Within r2SCAN+rVV10, Cd(NH3)2Cl2 [Cmm2] is found to have a volume of 12 Å³/atom.

CrLiO6Te2 [P3] was studied in r2SCAN+U, with HSE06's ε∞, where its highest longitudinal piezoelectric g constant equals 337.8 mV m/N, its max. k_t² equals 29.5 %, its largest squared coupling factor of the thickness-shear mode equals 50.2 % and its highest thin-film figure of merit for energy harvesting (e31,f²/ε) equals 12.7 GPa.

BiNaO6Te [P312] was studied in r²SCAN, where its net magnetization equals 0.0 Bohr magnetons per atom.

Within LDA against the same mixture, Ga3O4 [C2/m] (compare: mixture) is found to have a LDA energy relative to the mixture of competing phases of 24 meV/atom.

Ge3P4 [P-43m] was studied in HSE, where its ΔH_f equals 0.0 eV atom⁻¹.

quaternary Heusler AlCoFeTi (temperature: 300, carriers: electrons, doping: 19) was studied in r²SCAN, where its longitudinal elastic modulus (AMSET input) equals 406 GPa.

MoO6Re [Fm-3m] was studied in Meep, on r2SCAN+U, where its wire-grid PER at 248 nm equals 17.1 dB and its wire-grid transmission for the passed polarisation at 248 nm equals 44 %.

Within r²SCAN, SrSbO2Br [Cmcm] is found to have a volume of 20 Å³/atom.

Within r2SCAN's bands fitted to HSE06's (with spin-orbit coupling), AsAuNa2 [Cmcm] (temperature: 600, bands: hse06, carriers: electrons, doping: 19) is found to have an energy gap E_g of the band structure used, at the HSE06+SOC level of 0.59 eV.

GeHfO6Ti [P2_1/c] (temperature: 300) was studied in r²SCAN, where its maximum directional lattice thermal conductivity at 300 K from the Boltzmann transport equation with r2SCAN equals 5.01 W/m-K, its κ_L (avg., isotopically pure, 300 K, r2SCAN-BTE) equals 3.90 W/m-K, its relative weight of four-phonon processes in the scattering of heat-conducting phonons at 300 K (r2SCAN Boltzmann transport) equals 6.0 %, its phonon MFP at 50% of cumulative κ_L at 300 K from the Boltzmann transport equation with r2SCAN equals 24.5 nm, its κ_ph,a (300 K, r2SCAN BTE) equals 3.27 W/m-K and its lattice contribution to the thermal conductivity along b at 300 K (Boltzmann transport, r2SCAN meta-GGA) equals 5.01 W/m-K.

Hg3In2 [I-43d] was studied in GGA-PBEsol, where its computed band-gap energy equals 0.0 eV.

Within r²SCAN, Rb2Ba3Ta2W2O15 [P-3m1] is found to have a computed minimum vertical gap between the valence and conduction bands of 3.16 eV.

CaCeP2 [I41/amd] was studied in r²SCAN, where its G equals 41 GPa and its Young's modulus equals 103 GPa.

Within r²SCAN, C4LaSr [Imma] is found to have a lowest principal plasma energy of 2.86 eV, an intermediate principal plasma energy normalized to the largest of 0.72, a solar-weighted absorptance of a planar surface of 49 %, a daylight transmittance at a film thickness of 10 nm of 94 %, a negative of the ratio of the real to the imaginary part of the permittivity at 633 nm of 0.86 and a reflectivity at 633 nm of 35 %.

Ag3RbSc2Te5 [Cmcm] was studied in r²SCAN, where its volume equals 29 Å³/atom.

Within a photodiode's simulation (drift-diffusion, with HSE06's gap and AMSET on r2SCAN's bands), O4SnZr [P2/c] (wavelength: 193, thickness: 1200, diameter: 40, bias: 3, gap: HSE06, bands: semilocal) is found to have a quantum efficiency η at λ = 193 nm of 100 % and a photocurrent density at saturation of 1343.8 A/cm².